First-principles data

formula  symmetry  system  theory  result
AlCu  R-3m  on the lattice of NiCu  DFT (PBEsol)  ⟨d_NN⟩ 2.477 Å; average distance from the Al site to its 12 nearest neighbors 2.484 Å
PbCdS2  Cm, No. 8  -2.25% strain along the [001] axis, no transverse cell relaxation  DFT (PBE)  ⟨d_NN⟩ 2.779 Å; shortest Pb–neighbor distance in the first coordination shell 2.890 Å; maximum distance from Pb to its first-shell neighbors 2.996 Å
Zn2InScO5  P63/mmc, No. 194  in the unit cell of Zn2InGaO5  DFT (PBEsol)  ⟨d_NN⟩ 1.960 Å; average distance from the Sc site to its 5 nearest neighbors 1.979 Å
CaFCl  F-43m, No. 216  in the unit cell of PbFCl  DFT-LDA  ⟨d_NN⟩ 2.773 Å; average distance from the Ca site to its 8 nearest neighbors 2.773 Å
MoCrSi2  P21, No. 4  -2.4% biaxial strain in (001), no Poisson relaxation  DFT (PBEsol)  ⟨d_NN⟩ 2.332 Å; shortest Si–neighbor distance in the first coordination shell 2.286 Å; maximum distance from Si to its first-shell neighbors 3.039 Å
Mn2SbCl  P3m1, No. 156  in the unit cell of Mn2AsCl  DFT (PBEsol)  ⟨d_NN⟩ 2.508 Å; average distance from the Sb site to its 4 nearest neighbors 2.634 Å
SnGe  Pmma  +1.6% uniaxial strain along [100], other dimensions held  DFT (PBEsol)  ⟨d_NN⟩ 2.606 Å; shortest Sn–neighbor distance in the first coordination shell 2.656 Å; maximum distance from Sn to its first-shell neighbors 2.793 Å
IrPtSi2  P21/m, No. 11  +1.5% biaxial strain in (010), no Poisson relaxation  DFT (PBEsol)  ⟨d_NN⟩ 2.422 Å; shortest Pt–neighbor distance in the first coordination shell 2.459 Å; maximum distance from Pt to its first-shell neighbors 3.049 Å
Co4HfZrSi4  C2/m, No. 12  +5.4% shear deformation between [001] and [010]  DFT (PBE)  ⟨d_NN⟩ 2.353 Å; shortest Hf–neighbor distance in the first coordination shell 2.823 Å; maximum distance from Hf to its first-shell neighbors 3.052 Å
CdHgS2  P4/mmm  on the lattice of MgHgS2  DFT (PBE)  ⟨d_NN⟩ 2.713 Å; average distance from the Cd site to its 6 nearest neighbors 2.715 Å
CrPt2CoO4  C2/m, No. 12  +1.5% biaxial strain in (001), no Poisson relaxation  DFT (PBEsol)  ⟨d_NN⟩ 1.954 Å; shortest O–neighbor distance in the first coordination shell 1.926 Å; maximum distance from O to its first-shell neighbors 2.026 Å
V3Sb2Se3  P-62m, No. 189  in the unit cell of V3As2Se3  DFT (PBEsol)  ⟨d_NN⟩ 2.473 Å; average distance from the Sb site to its 6 nearest neighbors 2.700 Å
C  -  freestanding sheet, biaxially strained in plane by -1.2%  DFT (PBEsol)  ⟨d_NN⟩ 1.404 Å; geometric thickness (center to center of the outermost atoms) 0.000 Å; shortest C–neighbor distance in the first coordination shell 1.404 Å; maximum distance from C to its first-shell neighbors 1.404 Å
SnSe  Fm-3m, No. 225  in the unit cell of CdSe  DFT (PBE)  ⟨d_NN⟩ 2.874 Å; average distance from the Sn site to its 6 nearest neighbors 2.874 Å
Lu2CH2  I-4m2, No. 119  in the unit cell of Y2CH2  r2SCAN meta-GGA  ⟨d_NN⟩ 2.227 Å; average distance from the Lu site to its 5 nearest neighbors 2.265 Å
CsYCdSe3  Cmcm  +2.4% shear strain between [010] and [001]  DFT (PBEsol)  ⟨d_NN⟩ 2.815 Å; shortest Cd–neighbor distance in the first coordination shell 2.587 Å; maximum distance from Cd to its first-shell neighbors 2.660 Å
rock-salt HfC  -  -2.4% biaxial strain in (001), no Poisson relaxation  DFT (PBE)  ⟨d_NN⟩ 2.268 Å; shortest Hf–neighbor distance in the first coordination shell 2.268 Å; maximum distance from Hf to its first-shell neighbors 2.324 Å
WFe2Al  Fm-3m, No. 225  in the unit cell of NbFe2Al  DFT (PBE)  ⟨d_NN⟩ 2.563 Å; average distance from the W site to its 8 nearest neighbors 2.563 Å
ZrNF  F-43m, No. 216  +1% strain along the [001] axis, no transverse cell relaxation  DFT (PBEsol)  ⟨d_NN⟩ 2.239 Å; shortest F–neighbor distance in the first coordination shell 2.239 Å; maximum distance from F to its first-shell neighbors 2.239 Å
GeS  -  freestanding sheet  DFT (PBE)  ⟨d_NN⟩ 2.424 Å; geometric thickness (center to center of the outermost atoms) 2.566 Å; length of lattice vector a 3.649 Å; b-axis length 4.479 Å; average distance from the S site to its 3 nearest neighbors 2.452 Å
CdZn4S5  I-4m2  on the lattice of CdZn4Se5  DFT (PBEsol)  ⟨d_NN⟩ 2.464 Å; average distance from the S site to its 4 nearest neighbors 2.482 Å
InGaAlP3  P3m1, No. 156  +2.25% biaxial strain in (11-20), no Poisson relaxation  DFT (PBEsol)  ⟨d_NN⟩ 2.421 Å; shortest Ga–neighbor distance in the first coordination shell 2.388 Å; maximum distance from Ga to its first-shell neighbors 2.452 Å
KLaBi  I4/mmm, No. 139  +2.25% shear deformation between [001] and [100]  DFT (PBE)  ⟨d_NN⟩ 3.511 Å; shortest Bi–neighbor distance in the first coordination shell 3.397 Å; maximum distance from Bi to its first-shell neighbors 3.896 Å
Ga2Sb2SeS2Te3  -  freestanding sheet  DFT (PBE)  ⟨d_NN⟩ 2.679 Å; geometric thickness (center to center of the outermost atoms) 7.281 Å; length of lattice vector a 3.904 Å; b-axis length 6.995 Å; average distance from the Ga site to its 6 nearest neighbors 2.793 Å